r2SCAN predicts that In3Ga8Al3 (Immm) has a nearest neighbours (Ga–Ga) of 2.62 Å, a nearest neighbours (Ga–Al) of 2.74 Å and a nearest neighbours (In–Ga) of 3.09 Å.

r²SCAN+rVV10 predicts that Ba2(C2O4)2·7H2O (C2/c, monoclinic) has a mean Bader charge (Ba) of 1.71 e, a mean Bader charge (H) of 0.62 e, a mean Bader charge (C) of 1.74 e and a mean Bader charge (O) of -1.28 e.

r2SCAN predicts that AuInSnS3 (Cmcm, orthorhombic) has a bulk over shear modulus of 2.03, a longitudinal sound speed of 3.60 km/s, a transverse sound speed of 1.96 km/s, a mean sound speed of 2.19 km/s, a Debye temperature of 228 K and a minimum lattice thermal conductivity of 0.51 W/(m K).

r2SCAN gives SrMgZnSn2 (P4/nmm) a volume of 26.0 Å³/atom.